Simulation summary

| formula | space group | system | functional | remark | result |
|---|---|---|---|---|---|
| fluorinated (10-10)-oriented wurtzite ZnO, fluorine areal density 11.9×10¹⁴ cm⁻² | - | ligand transfer F* + Hhfac → hfac* + HF, which hands hfac to a top Zn atom (originally bonded to 4 F and 1 O), surface unit cell of 1.34 nm² | r2SCAN+rVV10 | not checked against measurements; the surface is metastable, as it has a lower form | initial-state adsorption energy E_ads (negative values indicate binding) -0.98 eV; energy change of reaction, separated reactants to products after desorption -0.37 eV; reaction energy from the separated reactants to the adsorbed products, before desorption -0.81 eV; product desorption energy 0.44 eV |
| bare Au(111) | - | ordered monolayer of the phosphonic acid C4H11O3P (R-PO(OH)2 → RPO3H* + ½ H2, R = butyl), 4.58 molecules per nm², 1 per cell | BEEF-vdW on rev-vdW-DF2 geometries | this kind of calculation missed its lab check; such changes were mostly too negative; without the herringbone reconstruction | ΔΦ -0.94 eV |
| isolated system of one neutral technetium atom and one neutral palladium atom | - | lowest-energy state found, ratio of the interatomic potential to the unscreened nuclear repulsion | scalar-relativistic r2SCAN | not checked against measurements | interatomic screening function at 0.3 Å separation 0.122; interatomic screening function at 0.35 Å separation 0.0977; interatomic screening function at 0.4 Å separation 0.0768; interatomic screening function at 0.45 Å separation 0.0612; interatomic screening function at 0.5 Å separation 0.0499; interatomic screening function at 0.6 Å separation 0.0342 |
| non-crystalline In-Zn oxide of metal composition In:Zn = 1:3 | - | In atom (with a share of the trapped electrons; neighbours O at 2.13, 2.15, 2.27 and 2.35 Å; nearest metal Zn at 2.70 Å; 6.16 Å from the defect) at interstitial H (charge -1; as a hydroxyl; nearest metals Zn at 2.4 Å, In at 2.5 Å, Zn at 2.6 Å, In at 2.6 Å and Zn at 2.8 Å) | HSE06 ΔSCF on r2SCAN geometries | not checked against measurements; a learned potential made the glass; metals trap two of the electrons, and in HSE06 such forms are almost never as stable as charge +1; includes a lasting rearrangement of the glass; without the cell's charged background, about 0.2 eV higher per unit of positive charge | In 3d chemical shift in binding energy, referenced to the average of all In sites in the defect-free film -0.42 eV |
| diamond-cubic Ge | - | Ti_{i} | DD-RSH-CAM | a lower state may be missing; a charge may not be stable; a further charge may be stable; this method missed its lab check | maximum stable charge state, q_max 2 e |
| Pt single atom + V_Se(top) in free-standing 1T-HfSe2 monolayer | - | - | rev-vdW-DF2 on r2SCAN+rVV10 geometries | the same calculation in r2SCAN+rVV10 missed its lab check | E_sheet + E_free atom − E_sheet+atom at the most stable site 7.23 eV; transition-state energy for penetration relative to the free atom -5.19 eV; lowest-energy-site energy with respect to an adatom on the pristine monolayer -2.54 eV; relative energy of the pass-through transition state (zero: adatom on pristine sheet) -0.50 eV |
| isolated system of one neutral beryllium atom and one neutral bismuth atom | - | lowest-energy spin-unrestricted solution found | scalar-relativistic Hartree-Fock | unlike r2SCAN's | 2M_S at R = 1.8 Å 3; 2M_S at R = 2 Å 3 |
| monoclinic P21/c HfO2 with uncompensated V_O on 6.25% of the O sites | - | no external stress, supercell composition Hf32O60 | r2SCAN+rVV10 | - | effective coordination number of Hf 6.3; average bond length of Hf 2.120 angstrom; effective coordination number of O 3.4; average bond length of O 2.122 angstrom |
| zincblende InAs | F-43m | F_{i}, charge state -1 | DFT (PBEsol) | the host's gap nearly or wholly closes in this functional | isotropic on-site force constant of F 2.9 eV/Å² |
| bare Mo(110) versus bare amorphous HfO2 | - | initial uptake of MoO2Cl2 after the inhibitor (dimethylamino)trimethylsilane (100 Pa; a layer with a one-molecule gap in each cell wherever it stays, which leaves bare HfO2 with none), precursor pressure of 10 Pa | transition-state theory on r2SCAN+rVV10 (no better than guessing on published processes) | this method missed its lab check on sticking probabilities; first steps on ideal surfaces, not a film's selectivity; one patch of a glass that a learned potential made; this approach missed its lab check on selectivity; uptake on Mo(110) may be too high; uptake on bare HfO2 may be too high | log10 of the uptake rate on Mo(110) over that on bare HfO2 (250 °C) 0.0; log10 of the uptake rate on Mo(110) over that on bare HfO2 (400 °C) 0.0; log10 of the uptake rate on Mo(110) over that on bare HfO2 (550 °C) 0.0 |
| SiC | P63mc | In on Si's site at the C core of the basal 90° Shockley partial, 4H polytype, Burgers vector 1/3⟨1-100⟩, line along ⟨11-20⟩, glide plane (0001), core structure: glide set, with the double-period reconstruction, one defect per 12.3 Å of line | HSE06 on r2SCAN geometries | the same calculation in r2SCAN missed its lab check in Si | binding energy to the dislocation in charge state -1 (positive = attractive) 1.14 eV; binding energy to the dislocation in charge state 0 (positive = attractive) 1.47 eV |
| Zr_W-V_Se defect pair in a free-standing 2H-WSe2 monolayer | - | - | HSE06 hybrid DFT | a lower bound, as the guest's own compounds aren't counted; not checked against measurements | formation enthalpy of the neutral defect, ΔHf(q = 0), W-rich, Zr chemical potential set by hcp Zr 0.74 eV; formation enthalpy of the neutral defect, ΔHf(q = 0), Se-rich, Zr chemical potential set by hcp Zr -0.23 eV |
| Cl-terminated Si(001)-(2×1) | - | reaction SiH3(g) + Cl* → SiH3Cl(g) (abstraction by a radical) at a surface Ge atom next to Ge, surface cell area 2.36 nm² | HSE06-D3(BJ)//r2SCAN+rVV10 with a CCSD(T) cluster correction | r2SCAN+rVV10 missed its lab check on barriers; a barrierless path may exist | surface reaction barrier from the adsorbed reactant, E_act 0.03 eV; saddle-point energy relative to the separated reactants -0.11 eV; energy barrier of the reverse surface reaction, from adsorbed products 1.27 eV; overall kinetic barrier for reaction and desorption (largest cumulative climb between any state and a later one) 0.30 eV |
| wurtzite Al0.75Sc0.25N doped with 16.7% Ga on the cation sites | - | (0001) thin film under -1% biaxial strain, one quasirandom Al28Sc12Ga8N48 supercell, monodomain state | DFT (PBEsol) | not checked against measurements | e33 piezoelectric coefficient 1.78 C/m2; e31 piezoelectric coefficient -0.72 C/m2; e15 piezoelectric coefficient -0.36 C/m2; e31,f piezoelectric coefficient of a substrate-clamped film -1.57 C/m2 |
| gaseous LuMe2⁺ | - | singlet, cation of: dimethyllutetium | ωB97X-D3(BJ) | - | net atomic charge of lutetium in the Hirshfeld scheme 1.29 e; stockholder (Hirshfeld) charge on each methyl ligand -0.15 e |
| a-InGaZnO4 (cooling rate 3 K/ps) | - | O atom (bonded to 1 Ga and 3 Zn; 3.28 Å from the defect) at an O vacancy (charge +2; the missing O was bonded to 2 In, 1 Ga and 1 Zn; nearest metals In at 2.3 Å, Zn at 2.4 Å, In at 2.4 Å, Ga at 2.7 Å and Zn at 3.2 Å) | r2SCAN meta-GGA | not checked against measurements; a learned potential made the glass; without the cell's charged background, about 0.2 eV higher per unit of positive charge; with the core hole its sign may differ | ΔEB(O 1s, initial state) with respect to the pristine-film O average 0.71 eV; defect-induced initial-state shift in the O 1s binding energy of the same atom 0.53 eV |